DFT results

crystal & symmetry & functional & heat of formation [eV per atom] \\
\hline
CsPbI₂Cl & P4/mmm, #123 & PET-OMAD-S (machine-learned potential) & -1.26 \\